hexagonal molybdenum phosphide (P-6m2), WC-type phase, stretched in the [0001] direction under uniaxial stress conditions; r²SCAN; interatomic distance of the most elongated Mo-P neighbor pair at 12.5% strain in tension 2.533 Å; interatomic distance of the most elongated Mo-P neighbor pair at 15% strain in tension 2.549 Å